First-principles data

Calculations on monoclinic AgO with derived from r2SCAN and from the RPA on the volume (on r2SCAN's orbitals) yield a RPA-induced shrinkage of 0.2 %. With derived from r2SCAN and from the RPA on the volume (on r2SCAN's orbitals), we obtain for CsAgI2 (C2/c) a RPA-induced shrinkage of 5.3 %. Calculations on AgBI4 (I-4) with derived from r2SCAN and from the RPA on the volume (on r2SCAN's orbitals) yield a RPA-induced shrinkage of 5.1 %.